| crystal | symmetry | method | harmonic mean of the directional hole effective masses [m0] | highest Γ-point phonon frequency of the simulation cell [cm-1] | formation energy referenced to the R3 phases of K2PbHgCl6 and Na2PbHgCl6 [meV per atom] |
|---|---|---|---|---|---|
| rhombohedral KNaPbHgCl6 | R3 | vdW-DF2 | 1.609 | 220.2 | 5.277 |